DFT results

Hf2CuZnGe2(112) surface (Immm), slab: large
functional: r²SCAN
H adsorption energy (r2SCAN): -0.35 eV

TiVSb4(110) surface (P4/mcc), slab: large
functional: r²SCAN
H adsorption energy (r2SCAN): -0.49 eV
N adsorption energy (r2SCAN): -1.01 eV
r²SCAN adsorption energy difference ΔE_H* − ΔE_N*: 0.52 eV

ZrNb7In20 (Cmcm), (112) surface
functional: r²SCAN
H adsorption energy (r2SCAN): -0.31 eV
N adsorption energy (r2SCAN): -0.57 eV
r²SCAN adsorption energy difference ΔE_H* − ΔE_N*: 0.25 eV

Ba2LaReO6(112) surface (C2/m)
functional: r²SCAN
H adsorption energy (r2SCAN): -0.30 eV

ZrNiSi(101) surface (Pnma), slab: large
functional: r²SCAN
H adsorption energy (r2SCAN): -1.00 eV

NiCu4Ge (P21/m), slab: large
functional: r²SCAN
H adsorption energy (r2SCAN): -0.37 eV

YHfSn(001) surface (P4/nmm)
functional: r²SCAN
H adsorption energy (r2SCAN): -0.05 eV

Ni4O3(001) surface (P2/m), slab: large
functional: r²SCAN
H adsorption energy (r2SCAN): 0.38 eV
S adsorption energy (r2SCAN): 1.14 eV
r²SCAN adsorption energy difference ΔE_H* − ΔE_S*: -0.76 eV

epsilon-Ti2N (P42/mnm), (110) surface, slab: large
functional: r²SCAN
H adsorption energy (r2SCAN): -1.30 eV
r2SCAN-calculated adsorption energy E_ads for CH3: -0.95 eV
atomic hydrogen adsorption energy minus CH3 adsorption energy from the r²SCAN meta-GGA: -0.35 eV

MgHf3Zn2Al18(001) surface (Pmm2), slab: large
functional: r²SCAN
H adsorption energy (r2SCAN): 0.08 eV
N adsorption energy (r2SCAN): -1.57 eV
r²SCAN adsorption energy difference ΔE_H* − ΔE_N*: 1.65 eV

Ni (Fm-3m), (111) surface
functional: r²SCAN
H adsorption energy (r2SCAN): -0.51 eV
S adsorption energy (r2SCAN): -1.92 eV
r²SCAN adsorption energy difference ΔE_H* − ΔE_S*: 1.41 eV

YWC2(101) surface (Pnma), slab: large
functional: r²SCAN
H adsorption energy (r2SCAN): -1.25 eV

LiCu2Te2(001) surface (Pmma), slab: large
functional: r²SCAN
H adsorption energy (r2SCAN): 0.51 eV

NiCu2Zn (P4/mmm), (111) surface, slab: large
functional: r²SCAN
H adsorption energy (r2SCAN): -0.72 eV
r2SCAN-calculated adsorption energy E_ads for CH3: 0.43 eV
atomic hydrogen adsorption energy minus CH3 adsorption energy from the r²SCAN meta-GGA: -1.15 eV

Ta2CN(100) surface (I41/amd), slab: large
functional: r²SCAN
H adsorption energy (r2SCAN): -0.49 eV

Mg2Zr3N5 (C2/m)
functional: r²SCAN
H adsorption energy (r2SCAN): -0.22 eV

NiCuSb2(10-10) surface (P-3m1), slab: large
functional: r²SCAN
H adsorption energy (r2SCAN): 0.00 eV
r2SCAN-calculated adsorption energy E_ads for CO: -0.79 eV
atomic hydrogen adsorption energy minus CO adsorption energy from the r²SCAN meta-GGA: 0.79 eV

millerite (NiS) (R3m), (02-21) surface, slab: large
functional: r²SCAN
H adsorption energy (r2SCAN): -0.07 eV
S adsorption energy (r2SCAN): -0.21 eV
r²SCAN adsorption energy difference ΔE_H* − ΔE_S*: 0.14 eV

CuRu2O6(10-10) surface (P321)
functional: r²SCAN
H adsorption energy (r2SCAN): -1.19 eV
r2SCAN-calculated adsorption energy E_ads for OOH: 3.32 eV
atomic hydrogen adsorption energy minus OOH adsorption energy from the r²SCAN meta-GGA: -4.51 eV

IrS2 (P-3m1), (0001) surface, slab: large
functional: r²SCAN
H adsorption energy (r2SCAN): -0.42 eV
r2SCAN-calculated adsorption energy E_ads for CO: -0.07 eV
atomic hydrogen adsorption energy minus CO adsorption energy from the r²SCAN meta-GGA: -0.35 eV

Ba8SnO6(001) surface (I4/mmm)
functional: r²SCAN
H adsorption energy (r2SCAN): -0.15 eV
r2SCAN-calculated adsorption energy E_ads for CH3: 0.73 eV
atomic hydrogen adsorption energy minus CH3 adsorption energy from the r²SCAN meta-GGA: -0.88 eV

Mn3Al(112) surface (I4/mmm), slab: large
functional: r²SCAN
H adsorption energy (r2SCAN): -0.69 eV
N adsorption energy (r2SCAN): -0.92 eV
r²SCAN adsorption energy difference ΔE_H* − ΔE_N*: 0.23 eV

Cu3Se8(10-11) surface (R-3), slab: large
functional: r²SCAN
H adsorption energy (r2SCAN): -0.20 eV
r2SCAN-calculated adsorption energy E_ads for OOH: 4.28 eV
atomic hydrogen adsorption energy minus OOH adsorption energy from the r²SCAN meta-GGA: -4.48 eV

LaNi2As2(103) surface (I4/mmm)
functional: r²SCAN
H adsorption energy (r2SCAN): 0.23 eV
S adsorption energy (r2SCAN): -1.11 eV
r²SCAN adsorption energy difference ΔE_H* − ΔE_S*: 1.34 eV